DFT results

trigonal CsAgPbF6 in P312, #149, gallium substitutional on lead (Ga_Pb), Ga doping level: 16.7% / r2SCAN (remark: doubtful: the result may have an error that comes from the set-up or the analysis) / computed largest eigenvalue gap in the neighborhood of the Fermi level 1.532 eV
NiSi2 in Fm-3m, Be substituting for Ni, 1 in 8 / PBEsol+DMFT / long-time d-shell moment in the paramagnet (maximum over sites) 0.034 μB / maximum equal-time d-shell moment 0.972 μB
Sc2HfRh9 in P4/mmm / r2SCAN / lattice parameter a 3.906 Å / c lattice constant 11.70 Å
rhombohedral NiAg2Cu4 in R3m, #160 / r2SCAN / ΔEf 0.15 eV/atom
BaAg2GeSe2S2 in Fmm2 / r2SCAN / computed electronic band gap 0.69 eV
ScCuSe2, (110) film, about 11 Å thick (on the ordered crystal's own axes), with S for the outermost Se / PBEsol / average nearest-neighbor distance ⟨dNN⟩ 2.365 Å / thickness d from the bottommost to the topmost atom 10.09 Å / distance from a substituent to the closest unsubstituted atom of the slab 2.211 Å
rhombohedral RbNaTlBi(11-20) slab in R3m, #160, film 5.3 angstroms in thickness / PBEsol / ionization potential (IP) 2.43 eV
tetragonal Sc12GaAl3 in P4/mmm, #123, neutral scandium interstitial (Sc_i), 32 atoms per supercell / r2SCAN / density of states N(E) averaged over approximately EF ± 0.4 eV 1.168 states/eV per atom
Nb2AlC MAX phase in P63/mmc, Au substituting for Nb, 1 in 16 / PBEsol / density of states N(E) averaged over approximately EF ± 0.4 eV 0.387 states/eV per atom
B2 VRu(1 1 0) slab, film 12.6 angstroms in thickness / r2SCAN / density of states N(E) averaged over approximately EF ± 0.2 eV 1.274 states/eV per atom
rhombohedral CuCoS2(11-20) slab in R-3m, #166, film 14.9 angstroms in thickness / HSE06 / computed electronic band gap 1.26 eV
TiSi2C3 in Cm, neutral C vacancy (site 2 of 6), 48-atom cell, from the pure elements / BEEF-vdW (remark: doubtful: it includes the strain energy of another functional's geometry) / energy of formation 2.56 eV